Computed values

Formula & Symmetry & Functional & Result \\
\hline
CaY$_2$S$_4$ & #62 & r²SCAN & zz component of the Ca electric-field-gradient tensor in its principal axis system 0.68 ×10²¹ V/m²; asymmetry parameter of the electric field gradient at Ca 0.63; magnitude of the Ca quadrupole coupling constant 0.672 MHz; Ca NQR frequency ν$_{NQR}$ (highest line) 0.138 MHz \\
C$_4$O$_4$N$_4$Cl$_2$ & #14 & r2SCAN+rVV10 & calculated band gap E$_g$ 2.3 eV \\
SrAu2InGa & P4/nmm & r²SCAN & closest Au–Ga contact distance 2.62 angstrom; closest Au–In contact distance 2.73 angstrom; closest Sr–Ga contact distance 3.48 angstrom \\
TaV2Pd8 & C2/m & r²SCAN & volume per atom 15 Å3/atom \\
NaSmCl$_4$ & #2 & r2SCAN+rVV10 & valence-band separation E$_{v1}$ − E$_{v2}$ 0.00 eV \\
Zr$_4$NiGa & #97 & r²SCAN & interband ε$_2$ at 0.5 eV 144; interband ε$_2$ at 0.75 eV 73; interband ε$_2$ at 1 eV 46; interband ε$_2$ at 1.25 eV 39; interband ε$_2$ at 1.5 eV 27; interband ε$_2$ at 2 eV 17 \\
Mn2Co2Ni2InGa & P-4m2 & r2SCAN + SOC & m$_L$(Co) with spins along the c direction 0.040 μB; m$_L$(Ni) with spins along the c direction 0.022 μB; orbital moment of Co for a-axis magnetisation 0.041 μB; orbital moment of Ni for a-axis magnetisation 0.022 μB \\
CsMgAsS$_3$ & #11 & r2SCAN+rVV10 & electron effective mass m* 0.49 m0 \\
Rh6CuZn & C2/m & r²SCAN & elastic modulus c$_{11}$ 384 GPa; elastic modulus c$_{12}$ 194 GPa; elastic modulus c$_{13}$ 149 GPa; elastic modulus c$_{22}$ 336 GPa; elastic modulus c$_{23}$ 199 GPa; elastic modulus c$_{33}$ 380 GPa \\
BaSrOSe & #29 & r2SCAN+rVV10 & E$_{hull}$ 152 meV atom⁻¹; cohesive energy per atom 5.00 eV atom⁻¹; calculated density 4.46 g/cc \\
Hf3Fe2Co & P4/mmm & r²SCAN & calculated band gap with SOC 0.00 eV \\
ZrCr$_2$ & #141 & r²SCAN & mean atoms-in-molecules (AIM) basin volume for Zr 16.2 Å³; mean atoms-in-molecules (AIM) basin volume for Cr 16.9 Å³ \\
Ba$_3$Sr$_2$Si$_2$N$_6$ & #15 & r2SCAN shifted to the HSE06 gap & n$_∞$ 2.28; ion-clamped dielectric constant 5.21; refractive index at 589 nm 2.43; long-wavelength refractive-index anisotropy 0.053; Δn(589 nm) 0.073; energy at which direct absorption first reaches 1 per micrometre 2.88 eV \\
LaZn2Al2 & I4/mmm & r²SCAN & shortest Zn–Zn distance 2.49 angstrom; closest Zn–Al contact distance 2.60 angstrom; closest La–Zn contact distance 3.25 angstrom \\
C12H19Cl3O2 & P21 & r2SCAN+rVV10 & valence-band separation E$_{v1}$ − E$_{v2}$ 0.00 eV \\
CeYTe$_3$ & #63 & HSE06 & calculated smallest valence-to-conduction band separation at the same k-point 1.16 eV \\
PdCrS$_2$ & #194 & r²SCAN & maximum integrated spin magnetization within an atomic sphere 2.05 μB \\
Mg$_3$Pd$_2$Ga$_4$ & #12 & r²SCAN & interband ε$_2$ at 3 eV 13; interband ε$_2$ at 5 eV 5.3 \\
C$_7$H$_8$BiBr$_3$Te & #14 & HSE06 & calculated band gap E$_g$ 3.2 eV \\
La$_2$Ni$_4$ZnSi$_3$ & #115 & r²SCAN & reflectance at a wavelength of 450 nm 44 %; reflectance at a wavelength of 550 nm 50 %; reflectance at a wavelength of 633 nm 55 %; reflectance at a wavelength of 650 nm 54 % \\
LaGaIrO$_6$ & #163 & r²SCAN & La 5d electron count per atom (filled states) 1.0; La 5d-band center vs. VBM (occupied states) -3.34 eV; La 4f electron count per atom (filled states) 0.2; La 4f-band center vs. VBM (occupied states) -2.21 eV; Ga 4s electron count per atom (filled states) 0.5; Ga 4s-band center vs. VBM (occupied states) -5.80 eV \\
ZrSnSe$_4$ & #10 & r2SCAN+rVV10 & closest Sn–Se contact distance 2.69 angstrom; closest Zr–Se contact distance 2.69 angstrom \\
UAsSe$_4$ & #10 & r2SCAN+rVV10 & effective hole mass along a direction tilted 10° from the normal to the a–b plane 0.41 m0; effective mass of holes at 10° to the a-axis 3.0 m0; b-axis hole mass m$_h$,b 3.3 m0 \\
K2NaAsI6 & R3 & r2SCAN+rVV10 & I 5p-band center vs. VBM (occupied states) -1.14 eV \\